Calculated properties

According to optB88-vdW//PBE0-D3(BJ), the gas-phase reaction Zn(C2H5)Cl → ZnCl + C2H5 (remark: not checked against measurements) has a molar reaction enthalpy at 298 K of 271.8 kJ/mol.
According to CCSD(T)//PBE0-D3(BJ), the gas-phase reaction SiI3OCH(CH2N(CH3)2)(CH3) → SiI2OCH(CH2N(CH3)2)(CH3) + I has a molar reaction enthalpy at 298 K of 253.7 kJ/mol.
According to ωB97M-V//PBE0-D3(BJ), the gas-phase reaction InCl2(NEtMe) → InHCl2 + MeN=CHMe (remark: not checked against measurements) has an enthalpy change of the reaction at 298 K of 74.4 kJ/mol, a ΔGr at 298 K and 1 bar of 24 kJ/mol, a ΔGr at 500 K and 1 bar of -13 kJ/mol and a ΔGr at 700 K and 1 bar of -51 kJ/mol.
At the ωB97M-V//PBE0-D3(BJ) level, the gas-phase reaction ZnH(NiPr2) → ZnH(NHiPr) + propene (remark: not checked against measurements) shows an enthalpy change of the reaction at 298 K of 73.1 kJ/mol, a ΔGr at 298 K and 1 bar of 16 kJ/mol, a ΔGr at 500 K and 1 bar of -24 kJ/mol and a ΔGr at 700 K and 1 bar of -64 kJ/mol.
At the CCSD(T)//ωB97X-D3(BJ) level, the gas-phase addition MoOF4 + N2H4 → Mo(NH2NH)(OH)F4 (remark: not checked against measurements) shows a ΔH of reaction at 298 K of 0.3 kJ/mol.
According to PBE0-D3(BJ)//ωB97X-D3(BJ), the gas-phase abstraction RuOF4 + CH3 → RuOF3 + CH3F (remark: the same calculation in ωB97M-V missed its lab check on transition metals' reaction enthalpies) has a ΔH of reaction at 298 K of -177.6 kJ/mol.
At the optB88-vdW//PBE0-D3(BJ) level, the gas-phase reaction HfBr3 → HfBr2 + Br (remark: not checked against measurements) shows a molar reaction enthalpy at 298 K of 433.6 kJ/mol.
At the r2SCAN-D4//ωB97X-D3(BJ) level, the oxidative addition reaction RhCl(CO) + Si2H6 → Rh(SiH3)2Cl(CO) in the gas phase (remark: the same calculation in ωB97M-V missed its lab check on transition metals' reaction enthalpies) shows a ΔH of reaction at 298 K of -270.6 kJ/mol.
At the PW6B95-D3(BJ)//ωB97X-D3(BJ) level, the gas-phase reaction MoOCl4 + Si(OCH3)(OSiH3)3 → MoO(OSi(OSiH3)3)Cl3 + CH3Cl (second reactant: a molecular model of a methoxy group; surface modeled: silica) (remark: not checked against measurements; the new group bends back onto the metal, which a surface may not allow) shows a ΔH of reaction at 298 K of -66.1 kJ/mol.
According to PW6B95-D3(BJ)//ωB97X-D3(BJ), the protonolysis reaction NbCl5(g) + H2O2(g) → Nb(OOH)Cl4(g) + HCl(g) (remark: the same calculation in ωB97M-V missed its lab check on transition metals' reaction enthalpies) has a ΔH of reaction at 298 K of -22.5 kJ/mol.
At the r2SCAN+rVV10//PBE0-D3(BJ) level, the gas-phase reaction cyclo[CH(CH2CH3)CH2CH2CH2CH2CH2] → cyclo[C(CHCH3)CH2CH2CH2CH2CH2] + H2 (remark: not checked against measurements) shows a molar reaction enthalpy at 298 K of 116.8 kJ/mol.
At the PBE0-D3(BJ) level, the gas-phase reaction Rh(MeCp)(chd) + NH3 → Rh(NH2)(chd) + MeCpH (chd: 1,3-cyclohexadiene) (remark: not checked against measurements) shows an enthalpy change of the reaction at 298 K of 199.1 kJ/mol and a molar reaction entropy Δ_rS_m at 298 K and 1 bar of 47 J/(mol K).